Simulation summary

At the GGA-PBEsol level, RaSrSTe (P2/m) (Pm order with 67% unlike pairs) shows a relative energy vs. R3m ordering of 39.30 meV atom⁻¹.